Task: estimate the HSE06+D3(BJ) result for TaS3 (P21/m).
Answer: calculated band gap E_g 0.49 eV
In the lab, TaS3 (phase not stated) shows an optical gap of 0.16 eV (charge density wave state, full gap 2Delta, optical conductivity).

Q: What does HSE06 give for Co₂Ni₈Zn(100) (C2/m) (18.2-Å-thick slab)?
A: The calculated band gap E_g is 0.00 eV.

Q: What does HSE06 give for BaSrCd2Cr4O16 (P-4m2)?
A: The calculated band gap E_g is 3.72 eV.

Task: estimate the r2SCAN result for scheelite-type barium tungstate (I4₁/a).
Answer: calculated band gap E_g 5.14 eV